- CaSc2S3 in P-3m1, (0001) face, half a plane of Ca termination above S: r2SCAN meta-GGA outward relaxation of surface Ca atoms relative to the slab center -0.17 Å
- SnOF2 in Pca21: r2SCAN+rVV10 calculated band gap of the monolayer 3.20 eV, calculated monolayer bandgap with SOC 3.20 eV
- reidite (ZrSiO4) in I41/a, interstitial O: r2SCAN with HSE06 band edges zero-phonon line for electron capture in charge state +1 4.78 eV, relaxation energy for electron capture in charge state +1 1.16 eV, mean phonon energy E_ph for capture of an electron by the +1 charge state 74 meV, S (Huang–Rhys, lower bound) for e⁻ capture at q = +1 15.7, classical barrier height E_b for radiationless electron capture at defect charge +1 2.83 eV, vertical emission energy for radiative electron capture by the +1 state 3.62 eV
- B4 ZnO, S–Sn defect pair (S_O–Sn_Zn): r2SCAN meta-GGA metastable (0/+1) charge transition level above the VBM 1.41 eV
- YScO3 in P63cm, Co on Sc's site: r2SCAN with HSE06 band edges photoluminescence linewidth at 300 K for recombination of a conduction-band electron with the defect in charge state 0 0.63 eV
- Ruddlesden–Popper Sr3Ti2O7 in I4/mmm, (101) face, half a plane of O termination above TiO, O and Sr, from the bulk band edges: r2SCAN meta-GGA valence band maximum below the vacuum level 5.33 eV
- hafnon (HfSiO4), B–Si defect pair (B_Si–Si_Hf): r2SCAN meta-GGA (-1/0) charge transition level above the VBM 0.75 eV, (-2/-1) charge transition level above the VBM 4.96 eV, (-3/-2) charge transition level above the VBM 5.53 eV
- LaAgOTe in P4/nmm, O on Te's site, in the growth that favours it most: r2SCAN with HSE06 band edges ΔE_f(q = 0) with the Fermi energy at the VBM 1.97 eV, ΔE_f(q = -1) with the Fermi energy at the VBM 3.05 eV, ΔE_f(q = -2) with the Fermi energy at the VBM 3.58 eV, ΔE_f(q = -3) with the Fermi energy at the VBM 5.78 eV, ΔE_f(q = -4) with the Fermi energy at the VBM 8.02 eV
- CsCoCl3·2H2O in Pcca, (100) face, H termination above Cl, from the bulk band edges: HSE06 hybrid DFT electron affinity χ 2.69 eV
- HfO2 in Pca21, F on O's site next to Si on Hf's site: PBE0 (remark: some electrons of F_O–Si_Hf(-3) may be the host's own) complex binding energy (> 0 is attractive) for (F_O–Si_Hf)^{-3} from F_O^{-1} + Si_Hf^{-2} 0.90 eV
- Cu2HgSiTe3S in Cm, Si vacancy defect (Vac_Si): r2SCAN+rVV10 with HSE06 band edges number of unpaired electrons per defect of charge +2 0.00, number of unpaired electrons per defect of charge 0 0.00, number of unpaired electrons per defect of charge -2 0.00, number of unpaired electrons per defect of charge -3 1
- β-Si3N4, C–C defect pair (C_N–C_N): HSE06 hybrid DFT metastable (-1/0) charge transition level above the VBM 3.95 eV, metastable (-1/0) charge transition level below the CBM 1.82 eV, metastable (-2/-1) charge transition level above the VBM 2.84 eV, metastable (-2/-1) charge transition level below the CBM 2.94 eV
- Ti3N in R-3c, (11-23) face, half a plane of N termination above 2 Ti: r2SCAN meta-GGA outward relaxation of surface N atoms relative to the slab center -0.78 Å
- zinc-blende GaAs in F-43m, Zn on Ga's site next to a vacancy of As: r2SCAN meta-GGA (remark: v_As can rearrange into a lower defect) complex binding energy (> 0 is attractive) for (Zn_Ga–Vac_As)^{+2} from Zn_Ga^{-1} + Vac_As^{+3} 1.16 eV, complex binding energy (> 0 is attractive) for (Zn_Ga–Vac_As)^{0} from Zn_Ga^{-1} + Vac_As^{+1} 0.70 eV
- Sr2NbN3 in C2/c, substitutional vanadium impurity at the Nb site: r2SCAN with HSE06 band edges (remark: further charges may be stable) number of unpaired electrons per defect of charge +4 0.00, number of unpaired electrons per defect of charge +1 1, number of unpaired electrons per defect of charge 0 0.00, number of unpaired electrons per defect of charge -1 1
- trirutile Li2GeF6, substitutional As impurity at the Ge site (As_Ge), in the growth limit that most favours this defect: r2SCAN with HSE06 band edges (remark: further charges may be stable) ΔE_f(q = +1) with the Fermi energy at the VBM -4.07 eV, ΔE_f(q = 0) with the Fermi energy at the VBM 1.31 eV, ΔE_f(q = -1) with the Fermi energy at the VBM 6.59 eV
- SrMg2Bi2 in P-3m1, Bi vacancy defect (Vac_Bi), in the growth limit that most favours this defect: r2SCAN+rVV10 with HSE06 band edges formation energy ΔE_f with the Fermi level at the center of the bandgap 1.76 eV
- wurtzite-derived Mg2PN3, Li interstitial (Li_i): r2SCAN with HSE06 band edges (remark: further charges may be stable) number of unpaired electrons per defect of charge +1 0.00, number of unpaired electrons per defect of charge 0 1
- CoTc2O8 in P-3m1: r2SCAN+U+rVV10 single-layer total magnetization 3 μB per formula unit, layer thickness between outermost atomic planes 6.82 Å, single-layer strain on separation from the parent crystal 0.0 %, center-to-center distance between adjacent layers in the bulk 5.86 Å, shortest interatomic distance between layers 3.14 Å
- Y2Co(SO4)2(TeO3)2 in P-1, (001) face, half a plane of Co termination above O, from the bulk band edges: r2SCAN+U valence band maximum below the vacuum level 6.04 eV
- Tb3Mn3Ga2Si in P-62m, (10-10) surface, ending in Tb over Ga and Mn: r2SCAN meta-GGA E_vac − E_F 3.19 eV
- Bi2Cu2O2TeSe in P4mm, (100) face, BiCuOTe termination above BiCuOSe, from the bulk band edges: r2SCAN meta-GGA valence band maximum below the vacuum level 4.05 eV
- spinel MnFe2O4 in Fd-3m, (110) face, half a plane of Fe termination above O, from the bulk band edges: r2SCAN+U valence band maximum below the vacuum level 5.62 eV
- BaYCuTe2Se in Cmcm, K on Ba's site: HSE06 hybrid DFT (-1/0) charge transition level above the VBM 0.03 eV, (-1/0) charge transition level below the CBM 1.24 eV